DFT results

[DFT-PBEsol] adsorbed Au5 cluster on an α-cristobalite SiO2(101) slab with areal densities of 2.4 nm⁻² for OSi(CH3)3 and 2.4 nm⁻² for OH, lowest form found, unreacted with the surface (remark: the same calculation in r2SCAN+rVV10 missed its lab check; may include a change of the surface itself; an atom lies within the surface): binding energy per atom relative to isolated adatoms (positive = bound) = 1.68 eV, energy to remove one atom from the cluster as an isolated adatom = 1.54 eV, energy per metal atom referenced to the bulk phase of the metal = 1.62 eV, average binding energy per atom of the supported cluster, free-atom reference (positive = bound) = 2.11 eV, E_3 + E_2 − EN (adsorbed clusters, N the total number of atoms) = 0.95 eV
[r2SCAN+rVV10] silicon-rich hydrogenated amorphous silicon nitride (SiN:H) with 13% H (modelled as Si52N56H16), one NH3 molecule (remark: not checked against measurements; the glass is a bond-switching model; for the intact gas, which may also react with the glass; in some cells the gas only turns or shifts at the saddle, or a lower path may be missing, or the gas reacts beyond the saddle, or one of the path's saddles is unconfirmed, so the barrier may be too low): activation energy for permeation, from the gas phase to the top of the easiest path through the glass (median of 5 cells) = 3.23 eV, gas permeation activation barrier with zero-point vibrational energy (free gas to the highest point on the easiest path through the amorphous matrix, median for 5 cells) = 3.37 eV, median diffusion barrier over 5 cells (highest point on the lowest-barrier path through the glass, relative to the lowest-energy site) = 3.80 eV, zero-point-corrected migration barrier (maximum along the most favorable pathway through the glass, referenced to the deepest site, median of 5 simulation cells) = 3.87 eV
[r2SCAN-D4/SMD//B3LYP-D4] the aqueous reaction H2O2 + Si(OH)3(OIn(OH)2(H2O)) → In(OH)2(OOH)(H2O) + Si(OH)4, undissociated molecules at 1 mol/L in pure water, no explicit solvent (remark: checked against only a few measurements): Gibbs free energy of reaction at 25 °C = 20.7 kJ/mol
[r2SCAN+rVV10//rev-vdW-DF2] surface reaction cyclo[CH2CH2CH2CHCH2CH2CHCH](ads) → cod(ads) + H(ads) on Rh(100), cod: 1,5-cyclooctadiene (remark: the same calculation in rev-vdW-DF2 missed its lab check): activation energy from the adsorbed reactant = 0.45 eV
[r2SCAN+rVV10] clean Co(0001), surface Co atom (bonded to 9 Co, and to W of the adsorbate; 0.1 Å below the adsorbate-free surface's top heavy atom) beside intact adsorbed WCl5, coverage 1.19 per nm²: shortest Co–Co bond = 2.32 angstrom, longest Co-Co bond distance = 2.49 angstrom, Co–W(ads) bond length = 2.44 angstrom
[DFT (r2SCAN)] rutile SnO2 (P42/mnm), Ni on Sn's site, in its lowest form at each charge (remark: the supercell may bias an open shell's anisotropy; not checked against measurements): dE_f/dε_∥ ((001) biaxial strain, tension positive, charge state -2, EF = E_VBM) = -31 meV/%, dE^f/dε under [100] uniaxial tension, charge state -2, EF = EV = -6 meV/%
[hybrid DFT (HSE06)] Ge, V(Ge)-Li(i) pair, net spin 1 μB at charge -2 and 0 μB at charge -3: (2-/3-) charge transition level above the VBM = 0.49 eV, (2-/3-) charge transition level below the CBM = 0.30 eV
[r2SCAN+rVV10] tetragonal (P42/nmc) Hf0.5Zr0.5O2 with Ca on 6.25% of the cation sites and Ta on 12.5% of the cation sites, stress-free, one quasi-random Hf13Zr13Ta4Ca2O64 cell (remark: the tetragonal cell is distorted, and is tetragonal only on average): effective coordination number of Ca = 7.6, average first-shell bond length of Ca = 2.353 angstrom, effective coordination number of O = 3.0, average first-shell bond length of O = 2.110 angstrom
[r2SCAN+rVV10//rev-vdW-DF2] loss of one O atom from adsorbed HCOOH to the Mo(321) surface, leaving CHOH* and O*, at a (CH3)3CN precoverage of 3.0 per nm², 1.67 nm² cell (remark: not checked against measurements; the layer rearranges into a lower form than its reference; the layer has a lower arrangement that the search missed; the search may have missed a lower arrangement of the layer): ΔEr (each adsorbed species calculated separately) = -1.22 eV
[DFT-PBEsol] Mg on the Al site at the CSL interface between Al-terminated θ-CuAl2(001) and TiN(001), one solute atom per 0.72 nm², matched at 1:4 surface cells, rotated by 0°, TiN strained by 0.3% and 0.3% (remark: the same calculation in r2SCAN missed its lab check; an idealized interface, with no sites tried inside the TiN): free-surface minus interface segregation energy per solute atom (Rice-Wang, negative = embrittling), with the solute on the CuAl2 fracture surface = -0.34 eV
[HSE06 on r2SCAN geometries] amorphous indium-gallium oxide (2:1 In:Ga), O atom (of a hydroxyl; neighbours Ga at 2.09 Å (which has 6 O), In at 2.14 Å (4 O), In at 2.26 Å (6 O); H at 0.990 Å; 0.99 Å from the defect) at two interstitial H from a split H2 (charge 0; as one H on metal and a hydroxyl; the metals nearest to either H are In at 1.8 Å, Ga at 2.6 Å, In at 2.7 Å, In at 2.7 Å and In at 2.8 Å) (remark: such values missed their lab check; a learned potential made the glass): electric quadrupole coupling constant C_Q of the O-17 nucleus = -4.62 MHz, asymmetry ηQ of the quadrupole coupling tensor = 0.25
[PBEsol on rescaled r2SCAN geometries] WC (P-6m2), He at a vacancy trap on the W sublattice, He next to 6 C and 8 W (remark: not checked against measurements): vacancy trapping energy of interstitial helium neglecting zero-point energy (positive when trapping is favorable) = 3.98 eV, energy released when the vacancy captures an interstitial He atom (positive if exothermic, with r²SCAN zero-point correction) = 4.01 eV
[HSE06 on r2SCAN geometries] amorphous In-Ga-Zn-O (In:Ga:Zn = 10:1:1), In atom (bonded to 6 O; 3.28 Å from the defect) at an O vacancy holding one H (charge +1; as H on metal; the missing O was bonded to 1 In, 1 Ga and 1 Zn; nearest metals Ga at 1.8 Å, Zn at 2.0 Å, In at 2.2 Å, In at 3.3 Å and In at 3.7 Å) (remark: such values missed their lab check, which had only other elements; a learned potential made the glass; the structure isn't a minimum in HSE06): C_Q (e²qQ/h) of ¹¹⁵In = 206 MHz
[rev-vdW-DF2] Ru(0001), with a quarter layer of O in hcp hollows (2×2), band of the Al-C stretch of CH3 bonded to Al (mixed with the rock of CH3 bonded to Al; one mode per cell) at the reacting site after the step AlMe3 → AlMe2* + Me*, 1.0 nm² cell (remark: the product may have lower forms): avg. bond length (stretching bonds) = 1.956 angstrom
[DFT-PBEsol] Bi/Pd(100) (single adatom): adatom–surface-atom exchange energy = 0.793 eV
[RPA@PBEsol//r2SCAN+rVV10] silicon (100)-(2×1) with a single bromine on each dimer atom, after 3.4 Br per nm² are replaced by fluorine, reaction Br(surface) + HF(g) → F(surface) + HBr(g), 1.18 nm² cell (remark: r2SCAN+rVV10 missed its lab check on metals): average reaction energy from zero to this coverage = -0.09 eV
[DFT (r2SCAN)] a Ge vacancy near the interface of HfO2 on Ge(001), 4.7 Å into the Ge from interface 1, the upper (001) face of Ge against HfO2, at a site bonded to 4 Ge (remark: one site in one model; one charge is only metastable; not converged with the cell's size; the same calculation in HSE06 missed its lab check): (0/-1) charge transition level above the Ge VBM = -0.09 eV, (-2/-3) charge transition level above the Ge VBM = 0.57 eV, (-3/-4) charge transition level above the Ge VBM = 0.85 eV
[DFT (r2SCAN)] a Si dangling bond (backed by two Si and one Ge) with N in place of the Si near the interface of SiO2 on Si0.5Ge0.5(001) strained to Si, 0.8 Å into the Si0.5Ge0.5 from interface 2 (remark: one site in one model; one charge is only metastable; the same calculation in HSE06 missed its lab check): thermodynamic charge-state transition energy (0/-1) from the valence band top of Si0.5Ge0.5 = 0.57 eV, thermodynamic charge-state transition energy (-1/-2) from the valence band top of Si0.5Ge0.5 = 0.67 eV
[DFT-PBEsol] lone Cr adatom on stepped Hf(0001) at the B step (triangular microfacet) (remark: the same calculation in r2SCAN+rVV10 missed its lab check on metal adatoms): energy change on adsorbing a free atom at the step's foot (negative if bound) = -3.767 eV
[DFT (r2SCAN)] Ni3Si (Pm-3m), Pt(Ni) defect: partial charge on platinum from Bader analysis = -1.09 e, atomic magnetic moment of platinum = 0.01 Bohr magnetons, Ω_rel = 6.4 Å3, nearest Pt–Si separation = 2.52 angstrom, nearest Pt–Ni separation = 2.52 angstrom
[optB88-vdW//rev-vdW-DF2] reaction SiH2SiH2* → 2 SiH2* on Sc/Si-terminated ScSi(010) (axes c < a < b) (remark: not checked against measurements): ΔEr (each adsorbed species calculated separately) = 0.18 eV
[rev-vdW-DF2] elementary reaction cyclo[C(CH3)(SiI2)CHCHCHCH]_ads → cyclo[C(CH3)(SiI)CHCHCHCH]_ads + I_ads over Si-terminated ZrSi2(021) (axis setting c < a < b) (remark: this method missed its lab check; the saddle has no imaginary mode on a rigid slab; the barrier may be too low, as DFT didn't follow the whole path): activation energy from the adsorbed reactant = 0.13 eV
[r2SCAN on r2SCAN+rVV10 geometries] non-crystalline GeSe2, reaction Ge-Se + NH3 → Ge-NH2 + H-Se of one molecule with one Ge-Se bond, at one 2.4 Å bond picked for a low transition state, with the attacked Ge bonded to 4 Se, and the leaving Se to 2 Ge at an angle of 79° to the bond (remark: not checked against measurements; a learned potential made the glass): insertion energy of the intact molecule from the gas phase to a site beside the bond in the empty glass = -0.31 eV
[HSE06 on r2SCAN geometries] amorphous In-Ga-Zn-O (In:Ga:Zn = 1:1:4), Zn atom (bonded to 4 O at 1.93 to 2.13 Å), defect-free, quenched sample 6 (remark: such values missed their lab check; a learned potential made the glass): ⁶⁷Zn NQCC (C_Q) = 29.3 MHz